DFT results

| Formula | Case | Method | Remark | g(EF) for cation layer 13 [per eV per cation] | g(EF) for cation layer 14 [per eV per cation] | g(EF) for cation layer 15 [per eV per cation] | g(EF) for cation layer 16 [per eV per cation] | g(EF) for cation layer 17 [per eV per cation] |
|---|---|---|---|---|---|---|---|---|
| short-circuited metal-ferroelectric-metal capacitor of P4mm PbTiO₃(001) with SrO-terminated SrRuO₃(001) as the metal | 17 cation planes thick, ending in TiO2, cubic perovskite SrRuO3 strained to fit the film, abrupt single-domain model, planes counted from the interface that the polarization points away from | r²SCAN+rVV10 | not checked against measurements | 4.5e-05 | 4.5e-05 | 0.00076 | 0.0019 | 0.028 |